According to LDA, P replacing S (site 1 of 3) in a sheet of InAlS$_3$ (1 in 24) has a net spin moment of the cell of 1 μB and a largest spin moment on one atom of 0.859 μB.

At the r²SCAN+rVV10 level, Sb replacing W (site 2 of 2) in W$_2$MoVSe$_8$ in Pmm2, no. 25 (1 in 4) shows a lattice constant a of 3.400 Å, a lattice constant b of 12.73 Å, a lattice constant c of 5.904 Å, a mean distance from the doped site to its 6 nearest neighbours of 2.676 Å and a change in volume per atom of 4.181 %.

According to r²SCAN+SOC, the (110) surface of MgHf$_2$Ir$_3$ in P4/mmm, no. 123 (8.9 Å film) (remark: doubtful) has a density of states within about 0.2 eV of the Fermi level of 0.492 states/eV per atom.

At the HISS level, the (100) surface of V$_5$Ge in Cmmm, no. 65 (10.3 Å film) shows a density of states within about 0.2 eV of the Fermi level of 0.518 states/eV per atom.